Simulation summary

| Formula | Space group | Functional | Remark | Bulk modulus [GPa] | experimental value |
|---|---|---|---|---|---|
| In2PdNi | P4/mmm | vdW-DF2 | - | 73 | - |
| Ta3Mo2 | I4/mmm | hybrid DFT (HSE06) | - | 233 | - |
| Ba3InO | Pm-3m | DFT (r2SCAN) | - | 35 | - |
| YOs | P6_3/mmc | MACE-MPA-0 (machine-learned potential) | - | 110 | - |
| V3TiRh2 | P4mm | DFT-PBEsol | - | 218 | - |
| Y4HfZrP6 | Cmmm | PET-OMat-S (machine-learned potential) | - | 99 | - |
| TaMoSi | Cmcm | MACE-MPA-0 (machine-learned potential) | - | 248 | - |
| CoNiPd | Imm2 | DFT-PBEsol | - | 219 | - |
| Ru2Al7 | P-31m | PET-OMat-S (machine-learned potential) | - | 121 | - |
| PtAu2Cu4 | I4/mmm | EAM (force field) | doubtful: it relaxed to a cell whose proportions differ from the given one's by over 8% | 112 | - |
| Al3GaN4 | P-43m | DFT-PBEsol | - | 199 | - |
| AuSbO4 | I-4 | MACE-MPA-0 (machine-learned potential) | doubtful: it relaxed to a cell whose proportions differ from the given one's by over 8% | 28 | - |
| In5PBi2Sb2 | C2/m | DFT (r2SCAN) | - | 20 | - |
| YScCu4 | C2/m | DFT-PBEsol | - | 94 | - |
| PbSn3Te4 | Cmmm | DFT-PBEsol | - | 46 | - |
| Ti4GaSiN2 | P-6m2 | DFT-PBEsol | - | 182 | - |
| LiTaOsGe | F-43m | DFT-PBEsol | - | 204 | - |
| Cs2PdH6 | Fm-3m | DFT-PBEsol | - | 14 | - |
| Ca2Pd3As | R-3m | hybrid DFT (HSE06) | - | 89 | - |
| ordered Cd0.8Mg0.2Te | R3m | DFT-PBEsol | - | 40 | - |
| W2SiP | P4mm | hybrid DFT (HSE06) | - | 263 | - |
| SrNb2O6 | Pbam | MACE-MPA-0 (machine-learned potential) | - | 106 | - |
| In6AlAs6Sb | R3m | DFT (r2SCAN) | - | 57 | - |
| CaY2InC | P4/mmm | SevenNet-0 (machine-learned potential) | - | 66 | - |
| FePtNi2 | P4/mmm | SevenNet-0 (machine-learned potential) | - | 125 | - |
| ZrMoSi2 | Pmm2 | DFT-PBEsol | - | 160 | - |
| rock-salt LiCl | Fm-3m | PET-OMAD-S (machine-learned potential) | - | 34 | bulk modulus = 29.65 GPa (rock salt, 295 K, isothermal, ultrasonic pulse) |
| MgTlI3 | P2_1/m | rVV10 | - | 19 | - |
| ordered Nb0.75Ta0.25 | Fm-3m | hybrid DFT (HSE06) | - | 187 | - |
| MgRuGa | Pmmm | SG4 | - | 109 | - |
| ZrCo3Si2 | P6/mmm | DFT (r2SCAN) | - | 219 | - |
| Nb4N2SnS | P-6m2 | PET-OMat-S (machine-learned potential) | - | 147 | - |